Calculations on TeO2 (tellurium dioxide) in C2/c, monoclinic with r2SCAN+rVV10 yield a magnetic moment per atom of 0.00 Bohr magnetons per atom.

Calculations on the (310) facet of ZrGeO4 (zirconium germanate) in I41/amd, tetragonal with r2SCAN yield a surface energy γ of 1.17 J/m².

With r2SCAN, we obtain for YHf2Re6 intermetallic in P63/mmc, hexagonal a cell volume per atom of 17.6 Å³/atom.

With r2SCAN+rVV10, we obtain for the (310) facet of cesium gold hydride Cs2AuH2 in Cmce, orthorhombic a surface energy γ of 0.19 J/m².

With r2SCAN+rVV10, we obtain for BeRb2Se2SiTe2 in Fdd2, orthorhombic a cell volume per atom of 32.6 Å³/atom.

With r2SCAN, we obtain for Bi2O3 (bismuth oxide) in R-3c, rhombohedral a density of 9.58 g cm⁻³, a ΔE vs. competing phases of 44 meV per atom and a cohesion energy of 3.86 eV/atom. Measurements on Bi2O3 (P21/c) find a cohesive energy of 1735.6 kJ/mol (298 K, standard enthalpy of atomisation). Measurements on Bi2O3 (phase not stated) find a density of 9.044 g/cm³ (from fused basic nitrate).

Calculations on the yttrium niobium oxide YNb3O6 in P63/mcm, hexagonal with HSE06 yield a theoretical min. direct gap of 2.01 eV.

Calculations on the hafnium zirconium phosphide HfZr2P in P42/n, tetragonal with r2SCAN yield a magnetic moment per atom of 0.00 Bohr magnetons per atom.

Calculations on the zirconium titanium oxide ZrTi2O6 in Cmc21, orthorhombic with r2SCAN yield a magnetic moment per atom of 0.00 Bohr magnetons per atom.

Calculations on the gadolinium thorium uranium oxide Gd2Th2UO10 in Immm, orthorhombic with HSE06 yield a theoretical band gap Eg of 3.03 eV.

Calculations on the sodium lanthanum neodymium telluride Na2LaNdTe4 in Cm, monoclinic with r2SCAN yield a density of 5.12 g cm⁻³ and a ΔE vs. competing phases of 26 meV per atom.

With r2SCANh, we obtain for the manganese ruthenium zinc germanide MnRu15ZnGe15 in R3, rhombohedral a density of 10.02 g cm⁻³ and a ΔE vs. competing phases of 35 meV per atom.